First-principles data

According to SOGGA, rhombohedral CdZn₅S₆ (R3) (under uniaxial strain of +4.5% in the [11-20] direction) has a hole effective mass (harmonic mean over directions) of 0.404 m_0.
At the BEEF-vdW level, tetragonal Ti₂FeIr₂CuGa₂ (P-4m2) shows a density of states within about 0.2 eV of the Fermi energy of 0.471 states/eV per atom, a degree of spin polarisation around EF of 20.24 % and a highest spin moment of any atom of 1.558 Bohr magnetons.
According to TPSS, trigonal Ge₆SiC (P3m1) has a density of states within about 0.2 eV of the Fermi energy of 0.086 states/eV per atom.
At the PET-MAD-S 1.6 (machine-learned potential) level, monoclinic Mg₂Ta₂O₇ (C2/m) shows a cell volume per atom of 13.6 Å^3/atom.
At the RPA@r²SCAN level, monoclinic AlMo (C2/m) shows a heat of formation of -0.14 eV atom⁻¹.
At the r²SCAN level, monoclinic K₂Cu₂CrTe₄ (C2/m) shows an average K-site bond length (14 nearest neighbors) of 3.782 Å.
At the r²SCAN level, Sr2LuInTe4 (P2/m) (at 2 GPa) shows a maximum first-shell bond length around indium of 3.236 Å and a volumetric strain of -4.818 %.
According to GGA-PBEsol, tetragonal Zr₅Ru₄In (P4/mmm) has a bulk modulus of 161 GPa.